Calculated properties

TaAgPtPd [I-4m2] by SevenNet-0 (machine-learned potential) → elastic constant C44 79.66 GPa, polycrystalline Poisson's ratio ν (Hill average) 0.389, aggregate compressional wave velocity VP 4.535 km/s, polycrystalline shear wave velocity 1.933 km/s, ΘD (elastic) 257.3 K